Simulation summary

GaN (gallium nitride), Mn–Cd defect pair (Mn_{Ga}–Cd_{Ga}), charge +1, spin 1, about Cs symmetry, nucleus: Ga with 4 N at 1.93 to 2.04 Å, 3.18 Å from the atom with the most spin | HSE06 (remark: the isotropic part lacks core polarization) | Fermi contact term for ⁶⁹Ga 24.7 MHz | ⁶⁹Ga anisotropic hyperfine parameter b (A∥ = a + 2b) 1.43 MHz
beta-gallium oxide in C2/m, no. 12, Si–Li defect pair (Si_{Ga}–Li_{Ga}), charge 0, spin 1/2, on the Ga site with 4 O at a mean 1.84 Å and the Ga site with 4 O at a mean 1.84 Å, about C1 symmetry, nucleus: Ga with 4 O at 1.83 to 1.87 Å, 3.34 Å from the atom with the most spin | r2SCAN on HSE06 geometries (remark: the isotropic part lacks core polarization; in a test radical the isotropic part was over 25% off the all-electron value) | Fermi contact term for ⁶⁹Ga -20.6 MHz | ⁶⁹Ga anisotropic hyperfine parameter b (A∥ = a + 2b) 0.59 MHz
GaAs (gallium arsenide), Ga-site Zr, charge 0, spin 1/2, about D2 symmetry, nucleus: Ga with 4 As at 2.45 Å, 8.03 Å from the atom with the most spin, mean of 4 alike | DD-PBE0 on HSE06 geometries (remark: the isotropic part lacks core polarization) | Fermi contact term for ⁶⁹Ga 6.05 MHz | ⁶⁹Ga anisotropic hyperfine parameter b (A∥ = a + 2b) 0.21 MHz
GaP (gallium phosphide), Ga-site Au, charge -1, spin 1/2, about Cs symmetry, nucleus: Ga with 4 P at 2.35 to 2.38 Å, 5.87 Å from the atom with the most spin, mean of 2 alike | PBEsol on HSE06 geometries (remark: the isotropic part lacks core polarization) | Fermi contact term for ⁶⁹Ga 35.9 MHz | ⁶⁹Ga anisotropic hyperfine parameter b (A∥ = a + 2b) 5.09 MHz
monoclinic zirconia in P21/c, no. 14, N–Ga defect pair (N_{O}–Ga_{Zr}), charge +3, spin 1/2, on the O site with 3 Zr at a mean 2.09 Å, about C1 symmetry, nucleus: Ga with 4 O at 1.86 to 1.97 Å and 1 N at 1.94 Å, part of the defect, 1.94 Å from the atom with the most spin | r2SCAN on HSE06 geometries (remark: the isotropic part lacks core polarization; in a test radical the isotropic part was over 25% off the all-electron value) | Fermi contact term for ⁶⁹Ga 97.6 MHz | ⁶⁹Ga anisotropic hyperfine parameter b (A∥ = a + 2b) 11.1 MHz
InGaZnO4 (IGZO) in P2/m, no. 10, Ga-site W, Ga and Zn ordered in rows, charge +2, spin 1/2, about Cs symmetry, nucleus: Ga with 5 O at 1.85 to 2.14 Å, 3.4 Å from the atom with the most spin, mean of 2 alike | PBEsol on HSE06 geometries (remark: sensitive to the k-mesh; the isotropic part lacks core polarization) | Fermi contact term for ⁶⁹Ga 67.1 MHz | ⁶⁹Ga anisotropic hyperfine parameter b (A∥ = a + 2b) 0.94 MHz
sapphire (alumina), Y–Ga defect pair (Y_{Al}–Ga_{Al}), charge -1, spin 1/2, about C1 symmetry, nucleus: Ga with 4 O at 1.88 to 2.23 Å, part of the defect and with the most spin | DD-PBE0 on HSE06 geometries (remark: this charge is never the stable one; the isotropic part lacks core polarization) | Fermi contact term for ⁶⁹Ga 7309 MHz | ⁶⁹Ga anisotropic hyperfine parameter b (A∥ = a + 2b) 41.2 MHz
AlN (aluminum nitride), Ge–Ga defect pair (Ge_{Al}–Ga_{Al}), charge 0, spin 1/2, about Cs symmetry, nucleus: Ga with 4 N at 1.93 to 1.98 Å, part of the defect, 3.21 Å from the atom with the most spin | PBEsol on HSE06 geometries (remark: this charge is never the stable one; rough, as it's sensitive to the k-mesh; the isotropic part lacks core polarization) | Fermi contact term for ⁶⁹Ga 9.64 MHz | ⁶⁹Ga anisotropic hyperfine parameter b (A∥ = a + 2b) 0.32 MHz